Calculated properties

free-standing rs-GaN(100) (bulk space group Fm-3m, thickness of 8 cation layers), cell: 2×2, cell area: 36 Å², HF uptake: 2 per face per cell | r²SCAN on r²SCAN+rVV10 geometries (remark: not checked against measurements) | energy of the crystal that it was cut from relative to the bulk wurtzite (P63mc) phase 929.5 meV per cation